{"formula": "Cl diffusion in bulk fcc Ag", "xc": "RPBE", "remark": "the same calculation in r2SCAN missed its lab check", "excess energy of Cl on a substitutional site over the most favorable Cl configuration there [eV]": 0.00, "ΔE(Cl_Ag–V_Ag) vs. the lowest-energy Cl configuration there [eV]": 0.26, "relative stability of the Cl interstitial/interstitialcy (energy above the lowest-energy Cl state there) [eV]": 1.73}